Computed values

r2SCAN gives Bi on Si's site in zinc-blende GeSi (space group F-43m) (ordered model, charge +1) a Bi-Ge bond length (4 nearest Ge atoms) of 2.68 angstrom and a Bi–Ge bond-stretching stiffness for each of the 4 Ge atoms closest to Bi of 6.7 eV/Å².